Calculated properties

crystal & case & theory & remark & thermochemical threshold energy at 0 K [eV] \\
\hline
gas-phase ion-pair formation e⁻ + MoCp2F2 → MoCp2F⁺ + F⁻ + e⁻ & - & r2SCAN-D4//ωB97X-D3(BJ) & not checked against measurements & 6.92 \\
gas-phase dissociative ionization e⁻ + Cu(OH)(Me-amd) → Cu(OH) + Me-amd⁺ (rearranged) + 2 e⁻ & Me-amd: N,N'-dimethylacetamidinato & B2GP-PLYP-D3(BJ)//ωB97X-D3(BJ) & not checked against measurements & 10.33 \\
the gas-phase ion-pair formation e⁻ + ZnH2 → ZnH⁺ + H⁻ + e⁻ & - & PBE0-D3(BJ)//ωB97X-D3(BJ) & not checked against measurements & 10.55 \\
dissociative electron ionisation of an isolated BF(NH$_{2}$) molecule into BF⁺, neutral NH$_{2}$ and 2 outgoing electrons & - & r2SCAN-D4//ωB97X-D3(BJ) & not checked against measurements & 14.33 \\
gas-phase electron-impact dissociative ionization WFCl + e⁻ → Cl⁺ + WF + 2e⁻ & - & r2SCAN-D4//ωB97X-D3(BJ) & not checked against measurements; includes a large, rough spin-orbit shift; a ground state's spin is unsure & 17.51 \\
gas-phase ion-pair formation e⁻ + BCl3(PMe3) → BCl3⁻ + PMe3⁺ + e⁻ & - & ωB97M-V//ωB97X-D3(BJ) & not checked against measurements & 8.63 \\
OH⁻ formation from gaseous WO(OH) by electron-induced ion-pair dissociation, leaving WO⁺ & - & PBE0-D3(BJ)//ωB97X-D3(BJ) & not checked against measurements & 11.15 \\
reaction TaF$_{5}$(CO)(g) + e⁻ → TaF$_{4}$(CO)⁻(g) + F(g) & - & B2GP-PLYP-D3(BJ)//ωB97X-D3(BJ) & not checked against measurements & 3.76 \\
gas-phase electron-impact dissociative ionization MoOI$_{2}$ + e⁻ → O⁺ + MoI$_{2}$ + 2e⁻ & - & r2SCAN-D4//ωB97X-D3(BJ) & not checked against measurements & 20.38 \\
gas-phase dissociative electron attachment e⁻ + MoCpH(CO)3 → MoH(CO)3⁻ + Cp & - & ωB97M-V//ωB97X-D3(BJ) & not checked against measurements & 2.26 \\
gas-phase dissociative ionization e⁻ + Ru(Me-amd)(CO) → Ru(CO)⁺ + Me-amd + 2 e⁻ & Me-amd: N,N'-dimethylacetamidinato & B2GP-PLYP-D3(BJ)//ωB97X-D3(BJ) & not checked against measurements & 11.31 \\
polar dissociation of an isolated AlFI$_{2}$ molecule to AlI$_{2}$⁺ and F⁻ by electron impact & - & CCSD(T)//ωB97X-D3(BJ) & not checked against measurements & 10.32 \\
gas-phase dissociative electron attachment e⁻ + Hf(NEt2) → Hf + NEt2⁻ & - & ωB97M-V//ωB97X-D3(BJ) & not checked against measurements; an atom's spin-orbit lowering may be too small & 3.16 \\
dissociative electron ionisation of an isolated SeH(NCO) molecule into SeH⁺, neutral NCO and 2 outgoing electrons & - & B2GP-PLYP-D3(BJ)//ωB97X-D3(BJ) & not checked against measurements & 12.26 \\
gas-phase dissociative ionization e⁻ + SiH3CH2SiH2Me → SiH2Me⁺ + CH2SiH3 + 2 e⁻ & parent molecule: 1,3-disilabutane & B2GP-PLYP-D3(BJ)//ωB97X-D3(BJ) & not checked against measurements & 11.01 \\
electron-impact cracking of BCl(OH) gas to B(OH)⁺ + Cl + 2e⁻ & - & PBE0-D3(BJ)//ωB97X-D3(BJ) & not checked against measurements & 12.89 \\
the gas-phase ion-pair formation e⁻ + SnH2I2 → SnH2I⁺ + I⁻ + e⁻ & - & r2SCAN-D4//ωB97X-D3(BJ) & not checked against measurements & 7.22 \\
dissociative electron ionisation of an isolated Os(OH)$_{2}$ molecule into Os(OH)⁺, neutral OH and 2 outgoing electrons & - & B2GP-PLYP-D3(BJ)//ωB97X-D3(BJ) & not checked against measurements; a ground state's spin is unsure & 12.69 \\
gas-phase DEA channel Ni(C$_{2}$H$_{4}$)(CO)$_{3}$ + e⁻ → Ni(CO)$_{3}$⁻ + C$_{2}$H$_{4}$ & - & ωB97M-V//ωB97X-D3(BJ) & not checked against measurements & -0.26 \\
gas-phase dissociative electron attachment e⁻ + NHMe → CH2=NH + H⁻ & parent molecule: methylaminyl radical & CCSD(T)//ωB97X-D3(BJ) & not checked against measurements & 0.55 \\
the gas-phase dissociative ionization e⁻ + EtCpH → C6H7 (SMILES [CH2]C1=CC=CC1) + CH3⁺ + 2 e⁻ & parent molecule: 1-ethylcyclopentadiene & ωB97M-V//ωB97X-D3(BJ) & - & 12.70 \\
the gas-phase dissociative electron attachment e⁻ + GeCl2(OH)2 → GeCl(OH)2 + Cl⁻ & - & r2SCAN-D4//ωB97X-D3(BJ) & not checked against measurements & 0.31 \\
gas-phase dissociative ionization e⁻ + InMe2F → InMe2⁺ + F + 2 e⁻ & - & ωB97M-V//ωB97X-D3(BJ) & not checked against measurements & 11.04 \\
gas-phase dissociative electron attachment e⁻ + Se(vinyl)Cl → SeCl⁻ + C2H3 & - & ωB97M-V//ωB97X-D3(BJ) & not checked against measurements & 0.61 \\
the gas-phase dissociative electron attachment e⁻ + RuH → Ru⁻ + H & - & B2GP-PLYP-D3(BJ)//ωB97X-D3(BJ) & not checked against measurements; an atom's spin-orbit lowering may be too small & 1.67 \\
gas-phase dissociative ionization e⁻ + AlMe(tBu) → AlMe + tBu⁺ + 2 e⁻ & - & B2GP-PLYP-D3(BJ)//ωB97X-D3(BJ) & not checked against measurements & 8.05 \\
the gas-phase dissociative ionization e⁻ + Hf(SiH3)Cl3 → HfCl3⁺ + SiH3 + 2 e⁻ & - & B2GP-PLYP-D3(BJ)//ωB97X-D3(BJ) & not checked against measurements & 10.46 \\
reaction CuCl(N$_{2}$)(g) + e⁻ → CuCl(g) + N$_{2}$⁺(g) + 2e⁻ & - & CCSD(T)//ωB97X-D3(BJ) & not checked against measurements & 16.75 \\
gas-phase dissociative ionization e⁻ + TiCpF3 → TiCpF2⁺ + F + 2 e⁻ & - & B2GP-PLYP-D3(BJ)//ωB97X-D3(BJ) & not checked against measurements & 13.00 \\
gas-phase dissociative ionization e⁻ + SnCl2(NMe3) → SnCl2 + NMe3⁺ + 2 e⁻ & - & r2SCAN-D4//ωB97X-D3(BJ) & not checked against measurements & 8.62 \\
dissociative (e,2e) reaction of gas-phase CF₃OCHF₂ leading to neutral CHF₂OCF₂ and the F⁺ ion & parent molecule: difluoromethyl trifluoromethyl ether & CCSD(T)//ωB97X-D3(BJ) & - & 22.77 \\
the gas-phase dissociative ionization e⁻ + BH(OtBu) → BH⁺ + OtBu + 2 e⁻ & - & PBE0-D3(BJ)//ωB97X-D3(BJ) & not checked against measurements & 14.89 \\